When the polar Pca2₁ phase of Hf0.5Zr0.5O2 with 9.38 cat.% Y and 9.38 cat.% V (0 GPa, Hf13Zr13Y3V3O64 quasirandom supercell, single configuration, single domain, 1-axis on the long axis, 3-axis on the polarization vector as defined from cubic fluorite) is calculated with GGA-PBEsol (remark: not checked against measurements; the polar phase is strongly distorted), the piezoelectric constant e31 is -3.55 C/m², the piezoelectric constant e32 is -2.87 C/m², the piezoelectric constant e15 is -0.98 C/m² and the piezoelectric constant e24 is 0.82 C/m².